Computed values

r²SCAN run on La8SnGe5 [I-4], 119Sn Mössbauer spectrum finished: Sn IS vs. CaSnO₃ or SnO₂ = 1.94 mm/s, Sn quadrupole splitting = -0.42 mm/s, Vzz(Sn) = 5.05 ×10²¹ V/m², ηQ(Sn) = 0.00